Calculated properties

[r²SCAN] Mg₅Hf (P4/mmm): average atomic basin volume of magnesium from Bader analysis = 18.2 Å³, average atomic basin volume of hafnium from Bader analysis = 41.0 Å³
[r2SCAN+rVV10] C6H7BrO3 (P212121): average Bader charge of C = 0.29 e, average Bader charge of H = 0.24 e, average Bader charge of O = -1.12 e, average Bader charge of Br = -0.08 e
[r2SCAN+U] MnIrO₄ (Pnc2): ΔE_f = -1.4 eV per atom
[r2SCAN+rVV10] Tl₂Cd₃Br₈ (C2/m): closest Cd–Br contact distance = 2.74 Å, closest Tl–Br contact distance = 3.22 Å
[r²SCAN] TaNbC (P3m1): Fermi-level DOS projected onto Ta 5d orbitals (per eV per Ta atom) = 0.29, Fermi-level DOS projected onto Nb 4d orbitals (per eV per Nb atom) = 0.34, Fermi-level DOS projected onto C 2p orbitals (per eV per C atom) = 0.029
[r2SCAN+rVV10] vacancy-ordered double perovskite Cs₂PdBr₆ (Fm3̄m): Cs-site V_zz = 0.00 ×10²¹ V/m², Pd-site V_zz = 0.00 ×10²¹ V/m², Br-site V_zz = 56.2 ×10²¹ V/m², quadrupole asymmetry parameter for bromine = 0.00, Br quadrupolar coupling constant C_Q (absolute value) = 420 MHz, highest Br NQR frequency = 210 MHz
[r²SCAN] Ba₂Ag₃InSn₄ (P4̄m2): average Bader charge of Ba = 1.28 e, average Bader charge of Ag = -0.49 e, average Bader charge of In = 0.05 e, average Bader charge of Sn = -0.28 e
[r²SCAN] Mg₂CuN (Cmcm): ρλ figure of merit along the worst transport axis = 84.2 ×10⁻¹⁶ Ω m²
[r2SCAN+rVV10 shifted to the HSE06 gap] C₂₈H₂₂CuN₄O₆ (P1̄): computed energy difference ΔE (absorption onset minus band gap) = 0.28 eV, lowest photon energy with direct absorption coefficient α_dir ≥ 10 μm⁻¹ = 2.93 eV, α_direct at λ = 589 nm = 0.00 per μm, ideal solar cell efficiency for a 0.5 μm thick absorber with direct absorption only = 6.8 %
[r2SCAN+rVV10] C₁₆H₁₇NO₄SZn (P2₁): average Bader charge of N = -1.31 e, average Bader charge of H = 0.07 e, average Bader charge of Zn = 1.38 e, average Bader charge of C = 0.17 e, average Bader charge of O = -1.28 e, average Bader charge of S = 1.27 e
[r2SCAN+U] NiCoP2O7 (C2): stiffness matrix element C11 = 249 GPa, stiffness matrix element C12 = 76.9 GPa, stiffness matrix element C13 = 106 GPa, stiffness matrix element C22 = 234 GPa, stiffness matrix element C23 = 133 GPa, stiffness matrix element C33 = 231 GPa
[r²SCAN] Y₆Pt₂In (Immm): volume = 27 Å^3/atom